Relaxed structures from a DFT study of a free-standing (100) film of 6 cation layers cut from cubic (fluorite, Fm-3m) CeO2; with 1 × (O replaced by 2 Cl) on each face per 29 Å² cell

They can include metastable forms, forms that only their symmetry keeps from distorting, and reference structures, such as a clean host or a free molecule. Many lattices were held, and may come from another functional. Learned potentials proposed many of the starting structures, and made any amorphous part.

A film (12 Ce, 4 Cl and 22 O atoms), relaxed in r2SCAN+rVV10:
38
Lattice="5.4268 0 0 0 5.4268 0 0 0 31.4" pbc="T T F"
Cl 3.88 1.196 7.004
Cl 1.53 4.271 7.004
O 1.107 1.618 8.018
Ce 0.074 0.115 8.938
Ce 2.609 2.65 8.938
O 4.065 4.086 10.125
O 4.085 1.373 10.221
O 1.351 4.066 10.226
O 1.389 1.335 10.47
Ce 5.422 2.728 11.621
Ce 2.742 5.41 11.629
O 4.083 1.356 12.953
O 1.369 4.068 12.967
O 4.085 4.066 12.951
O 1.366 1.358 13.066
Ce 0.021 0.006 14.343
Ce 2.716 2.705 14.343
O 1.369 1.355 15.739
O 4.082 1.355 15.661
O 1.368 4.069 15.703
O 4.082 4.069 15.697
Ce 2.735 0.006 17.057
Ce 0.003 2.705 17.056
O 4.08 1.358 18.334
O 1.369 1.355 18.447
O 1.371 4.066 18.448
O 4.082 4.068 18.433
Ce 2.708 2.728 19.778
Ce 0.028 5.41 19.771
O 4.102 1.335 20.929
O 1.371 1.373 21.179
O 4.063 4.066 21.174
O 1.351 4.086 21.274
Ce 2.787 0.115 22.462
Ce 5.322 2.65 22.461
O 3.82 1.617 23.382
Cl 1.167 1.197 24.396
Cl 4.243 4.271 24.396

A film (12 Ce, 4 Cl and 22 O atoms), relaxed in r2SCAN+rVV10:
38
Lattice="5.4268 0 0 0 5.4268 0 0 0 31.8" pbc="T T F"
Cl 5.331 1.147 7.016
Cl 2.562 5.336 8.11
O 4.716 3.441 8.541
Ce 2.905 2.745 9.345
Ce 5.398 5.291 9.295
O 1.371 1.35 10.609
O 4.087 1.362 10.575
O 1.375 4.015 10.606
O 4.023 4.081 10.837
Ce 2.692 0.01 12.017
Ce 0.038 2.688 12.005
O 4.078 1.353 13.32
O 1.362 4.066 13.346
O 1.361 1.355 13.371
O 4.08 4.065 13.446
Ce 2.73 2.717 14.729
Ce 5.425 5.414 14.73
O 4.077 1.352 16.04
O 1.365 1.352 16.096
O 1.364 4.065 16.085
O 4.078 4.065 16.126
Ce 2.727 0.004 17.444
Ce 0.002 2.699 17.444
O 4.076 1.353 18.718
O 1.365 1.351 18.825
O 1.367 4.062 18.832
O 4.078 4.064 18.834
Ce 2.706 2.725 20.166
Ce 0.024 5.404 20.158
O 4.099 1.331 21.316
O 1.368 1.368 21.564
O 4.061 4.061 21.566
O 1.349 4.08 21.659
Ce 2.785 0.11 22.849
Ce 5.32 2.644 22.849
O 3.819 1.611 23.771
Cl 1.164 1.19 24.784
Cl 4.239 4.265 24.784

A film (12 Ce, 4 Cl and 22 O atoms), relaxed in r2SCAN+rVV10:
38
Lattice="5.4268 0 0 0 5.4268 0 0 0 31.8" pbc="T T F"
Cl 1.554 1.187 7.02
Cl 3.905 4.263 7.02
O 4.326 1.609 8.029
Ce 5.359 0.109 8.953
Ce 2.826 2.642 8.953
O 1.369 4.079 10.135
O 1.348 1.367 10.245
O 4.083 4.058 10.244
O 4.044 1.328 10.479
Ce 0.01 2.721 11.637
Ce 2.693 5.404 11.644
O 1.351 1.349 12.987
O 1.349 4.06 12.96
O 4.065 4.062 12.986
O 4.068 1.351 13.065
Ce 2.716 2.699 14.358
Ce 5.414 5.426 14.358
O 1.351 1.35 15.723
O 4.065 1.35 15.715
O 1.352 4.063 15.703
O 4.065 4.063 15.72
Ce 2.715 0.003 17.072
Ce 5.414 2.697 17.072
O 4.065 1.347 18.371
O 1.349 4.067 18.433
O 1.351 1.351 18.466
O 4.064 4.065 18.453
Ce 2.695 2.737 19.784
Ce 0.013 5.39 19.796
O 4.049 1.407 20.97
O 1.34 1.343 21.222
O 1.352 4.058 21.193
O 4.115 4.054 21.193
Ce 2.838 0.032 22.506
Ce 5.384 2.524 22.456
O 4.683 0.713 23.261
Cl 2.798 2.876 23.695
Cl 1.547 0.114 24.78

A film (12 Ce, 4 Cl and 22 O atoms), relaxed in r2SCAN+rVV10:
38
Lattice="5.4268 0 0 0 5.4268 0 0 0 31.4" pbc="T T F"
Cl 1.144 1.511 7.006
Cl 4.223 3.857 7.005
O 3.795 1.08 8.019
Ce 5.303 0.053 8.938
Ce 2.769 2.587 8.938
O 1.333 4.045 10.117
O 1.354 1.33 10.228
O 4.045 4.066 10.228
O 4.086 1.371 10.47
Ce 0.012 2.725 11.628
Ce 2.692 5.404 11.622
O 1.356 4.069 12.936
O 1.354 1.354 12.968
O 4.068 4.067 12.968
O 4.065 1.351 13.065
Ce 5.416 0.008 14.343
Ce 2.722 2.703 14.343
O 1.357 1.357 15.7
O 4.07 1.358 15.743
O 1.357 4.07 15.657
O 4.07 4.071 15.7
Ce 0.011 2.725 17.056
Ce 2.705 5.42 17.056
O 1.356 4.077 18.335
O 1.359 1.361 18.431
O 4.073 4.074 18.431
O 4.075 1.358 18.463
Ce 5.413 0.023 19.778
Ce 2.733 2.703 19.772
O 1.38 4.056 20.93
O 1.341 1.36 21.173
O 4.076 4.096 21.173
O 4.055 1.381 21.281
Ce 0.065 2.838 22.462
Ce 2.599 5.372 22.462
O 1.093 4.344 23.381
Cl 1.52 1.568 24.395
Cl 3.868 3.917 24.395

A film (12 Ce, 4 Cl and 22 O atoms), relaxed in r2SCAN+rVV10:
38
Lattice="5.4268 0 0 0 5.4268 0 0 0 31.8" pbc="T T F"
Cl 1.145 1.524 7.017
Cl 4.221 3.873 7.017
O 3.799 1.099 8.028
Ce 5.302 0.068 8.95
Ce 2.767 2.602 8.95
O 1.331 4.058 10.127
O 1.352 1.344 10.241
O 4.044 4.079 10.241
O 4.083 1.383 10.48
Ce 0.008 2.735 11.64
Ce 2.689 5.415 11.633
O 1.352 4.078 12.947
O 1.349 1.362 12.983
O 4.062 4.076 12.984
O 4.06 1.359 13.073
Ce 5.409 0.015 14.355
Ce 2.715 2.708 14.356
O 1.349 1.361 15.716
O 4.062 1.361 15.744
O 1.348 4.075 15.669
O 4.061 4.075 15.719
Ce 5.426 2.729 17.069
Ce 2.696 5.42 17.069
O 1.347 1.363 18.45
O 4.058 1.364 18.445
O 1.348 4.072 18.353
O 4.061 4.074 18.462
Ce 5.403 0.035 19.781
Ce 2.724 2.685 19.794
O 1.331 4.129 20.961
O 1.395 1.35 21.19
O 4.06 1.352 21.198
O 4.051 4.064 21.216
Ce 0.121 2.753 22.503
Ce 2.668 5.246 22.452
O 1.975 3.434 23.253
Cl 0.079 0.162 23.688
Cl 4.268 2.82 24.783
